First-principles data

Task: estimate the r2SCAN+SOC result for Pb_{In} in ordered LaIr₂In₀.₅Ga₁.₅ (#115) (substitution level 1/4).
Answer: density of states within about 0.4 eV of the Fermi level 0.473 states/eV per atom

Q: What does GGA-PBEsol give for Al substituting for Ga in BaPd3Ga2 (P6/mmm) (1 in 12)?
A: The density of states within about 0.4 eV of the Fermi level is 0.325 states/eV per atom.

Task: estimate the r²SCAN result for Cr_{Mo} (site 2 of 2) in Mo₂Ru₃Co₃ (#187) (substitution level 1/6).
Answer: density of states within about 0.4 eV of the Fermi level 0.875 states/eV per atom

Task: estimate the r²SCAN result for Ag₁₃In₃ (#38) (remark: doubtful).
Answer: density of states within about 0.4 eV of the Fermi level 0.252 states/eV per atom

Q: What does HSE give for Ge substituting for Bi (4-fold site) in Ba2Pd4SbBi3 (C222) (1 in 9)?
A: The density of states within about 0.4 eV of the Fermi level is 0.424 states/eV per atom.

Q: What does GGA-PBEsol give for PdCu₂In (#123)?
A: The density of states within about 0.4 eV of the Fermi level is 0.366 states/eV per atom.

Q: What does GGA-PBEsol give for Ca_{Mg} in Ba₂MgAg₇ (#115) (substitution level 1/4)?
A: The density of states within about 0.4 eV of the Fermi level is 0.408 states/eV per atom.

Task: estimate the optB88-vdW result for Ti₃Nb₂Al₂C₃ (#166).
Answer: density of states within about 0.4 eV of the Fermi level 0.363 states/eV per atom

Task: estimate the r²SCAN result for v_{Ir}× (site 3 of 3) in Ir₃Rh (#12) (cell size N_atoms = 32).
Answer: density of states within about 0.4 eV of the Fermi level 1.036 states/eV per atom

Q: What does r²SCAN give for C substituting for O (next to 2 Cu) in Sr2CuO3 (Immm) (6.67% C)?
A: The density of states within about 0.4 eV of the Fermi level is 0.222 states/eV per atom.

Q: What does TM give for Zr_{Al}× (site 2 of 3) in Zr₂NiAl₈ (#123) (cell size N_atoms = 44)?
A: The density of states within about 0.4 eV of the Fermi level is 0.384 states/eV per atom.

Task: estimate the HSE result for Bi_{Sn} in Au₃In₃Sn (#148) (substitution level 1/4).
Answer: density of states within about 0.4 eV of the Fermi level 0.341 states/eV per atom